Simulation summary

Within HSE06, ZnGa2SiN4 [I-42m] is found to have a calculated band gap of 3.94 eV.
Within r²SCAN, Sm2Ta3O8S2 [Pnnm, No. 58] is found to have a volume per atom of 14.2 Å³ per atom.
defect chalcopyrite HgIn2Te4 was studied in the Wannier-Mott model (on r2SCAN's masses and permittivity) (remark: by the Wannier-Mott model), where its calculated exciton binding energy included in the optical gap equals 0.01 eV.
Within DD-RSH-CAM with spin-orbit coupling, Rb2AgVSe4 [Fddd] is found to have a calculated band gap of 2.67 eV.
RbSr2BiO5 [Pnma] was studied in r²SCAN, where its net spin moment equals 0.00 μB/atom.
Within PBEsol, the (211) surface of La3MgN [Pm-3m, No. 221] is found to have a surface energy of 0.96 J/m².
Within r²SCAN, HfZr2C2 [C2/c, No. 15] is found to have an elongation of the crystal's equilibrium form of 1.11, a degree of flatness of the equilibrium particle shape of 1.01, a dominant facet family's share of the equilibrium crystal shape (ECS) area of 56.2 %, an average surface energy of the equilibrium crystal shape of 1.93 J/m², an energy of formation of a 5 nm nanocrystal of -0.583 eV/atom and a sphericity Ψ of the equilibrium particle shape of 0.85.
Cu8CdBe15Ga8Te32 [P-4, No. 81] was studied in HSEsol, where its volume per atom equals 24.6 Å³ per atom.